{"formula": "tetragonal MgGeSb2", "sg": "I-42d, no. 122", "case": "(100) face", "xc": "r2SCAN", "surface energy [J/m²]": 0.55}
{"formula": "orthorhombic Y3Ta3OsIr4PtSb6", "sg": "Pmm2, no. 25", "xc": "r2SCAN", "shear modulus [GPa]": 69, "E-modulus [GPa]": 180}
{"formula": "tetragonal HfTaNb2C3N", "sg": "P4/mmm, no. 123", "xc": "r2SCAN", "shear modulus [GPa]": 202, "E-modulus [GPa]": 493}
{"formula": "rhombohedral BiInO2 (bismuth indium oxide)", "sg": "R-3m, no. 166", "xc": "r²SCAN+rVV10", "calculated band gap [eV]": 0.00}
{"formula": "Sn5Sb6", "sg": "R-3m", "xc": "r2SCAN", "spin polarization of the current (negative for minority spin) [%]": 0.00, "minimum directional plasma frequency [eV]": 6.20, "largest principal plasma frequency [eV]": 6.42, "product of bulk resistivity and electron mean free path [10⁻¹⁶ Ω m²]": 13.4, "resistivity times electron mean free path along the axis where the product is smallest [10⁻¹⁶ Ω m²]": 13.2, "resistivity times electron mean free path along the axis where the product is largest [10⁻¹⁶ Ω m²]": 13.9}
{"formula": "cubic ScTi3C4 (scandium titanium carbide)", "sg": "Pm-3m, no. 221", "case": "(111) face", "xc": "r2SCAN", "surface energy [J/m²]": 1.94}
{"formula": "monoclinic CaHf3S6 (calcium hafnium sulfide)", "sg": "C2/m, no. 12", "case": "wavelength: 633, thickness: 10", "xc": "PBEsol", "minimum plasma energy over polarizations [eV]": 1.48, "plasma frequency anisotropy ωp,mid/ωp,max along the principal axes": 1, "optical transmission window width above the lowest-energy plasmon [eV]": 0.64, "spectral reflectance at 633 nm [%]": 18, "−Re(ε)/Im(ε) at a wavelength of 633 nm": 0.00, "L* colour parameter": 60}
{"formula": "cubic Cs2MgCdBr6 (cesium magnesium cadmium bromide)", "sg": "Fm-3m, no. 225", "xc": "r²SCAN+rVV10", "cell volume per atom [A^3/atom]": 31.8}